intermetallic Ca6MgIn3 (P2_1/m) | r2SCAN | average Bader volume of Ca: 17.8 Å3 | average Bader volume of Mg: 49.0 Å3 | average Bader volume of In: 50.1 Å3
LiSi2BO6 (Ibam) | r2SCAN | formation energy: -2.83 eV per atom
2H-copper(I) ferrite | r²SCAN+U | ⟨q_Bader⟩(Cu): 0.61 e | ⟨q_Bader⟩(Fe): 1.91 e | ⟨q_Bader⟩(O): -1.26 e
Ba4ZrRu3O12 (barium zirconium ruthenium oxide) (R-3m) | r2SCAN | average Bader volume of Ba: 22.3 Å3 | average Bader volume of Zr: 9.8 Å3 | average Bader volume of Ru: 10.3 Å3 | average Bader volume of O: 12.6 Å3
MnRh2Te4 (manganese rhodium telluride) (Fd-3m) | r²SCAN+rVV10 | n(Te 5p) per atom summed over filled states: 4.3 | normalized first moment of the occupied Te 5p projected density of states about the VBM: -3.16 eV
Ba2Ir7O18 (P-1) | r2SCAN | formation energy: -1.27 eV per atom
intermetallic Mg2Pd5Pt5 (C2/m) | r2SCAN | ⟨q_Bader⟩(Mg): 1.62 e | ⟨q_Bader⟩(Pd): -0.15 e | ⟨q_Bader⟩(Pt): -0.50 e
211 MAX phase Ta2AlC | r2SCAN | wavelength of the reflectance dip: 480 nm | reflectivity at the dip wavelength: 40 %
Zr2N2Se (P-3m1) | r²SCAN with spin–orbit coupling | spin-splitting energy ΔE (VB): 0.00 meV | valence-band spin-splitting coefficient α: 0.00 eV Å | conduction-band spin splitting: 0.00 meV | linear spin-splitting coefficient of the conduction band: 0.00 eV Å
Zr2Ge (zirconium germanide) (I4/mcm) | r2SCAN | bulk modulus B_0: 127 GPa
K4W2OCl10 (I4/mmm) | HSE06 | computed energy band gap: 1.81 eV
SrInGe (strontium indium germanide) (C2/m) | r2SCAN | formation energy: -0.57 eV per atom
Ca2IrSi (calcium iridium silicide) (Amm2) | r2SCAN | V_zz at the Si nucleus: 3.29 ×10²¹ V/m² | η of the EFG at Si: 0.82
paraelectric antimony sulphoiodide | r²SCAN+rVV10 | average Bader volume of Sb: 22.9 Å3 | average Bader volume of S: 26.2 Å3 | average Bader volume of I: 41.1 Å3
Rb2LiYbCl6 (Fm-3m) | r²SCAN+rVV10 | density-of-states mass of conduction electrons: 13 mₑ | effective conduction band density of states (300 K): 1.2e+21 per cm³ | hole effective mass m_h*: 2.7 mₑ | effective hole mass for density of states calculations: 7.8 mₑ | effective density of states in the valence band at room temperature: 5.5e+20 per cm³ | splitting between the top valence band and the next same-spin band: 0.00 eV
Sc4RuIr (P4/mmm) | r2SCAN | local magnetic moment on Ir: 0.11 μ_B